zinc-blende SiC, (P_Si + V_Si) complex, 3C polytype, charge state -1, S = 1, approximately Cs symmetry
functional: DD-PBE0 on HSE06 geometries
total spin population on the C atoms: 1.90 electrons
total spin population on the P atoms: 0.00 electrons
total spin population on the Si atoms: 0.10 electrons